Simulation summary

At the PBEsol level, MgZn3C4N8 (C2) shows a formation energy referenced to the I-42d phases of ZnCN2 and MgCN2 of 1.208 meV atom⁻¹.